Simulation summary

formula	case	functional	(-1/-2) level's depth below the conduction band minimum [eV]
tetragonal YOF	Y-site vanadium	DD-RSH-CAM	1.01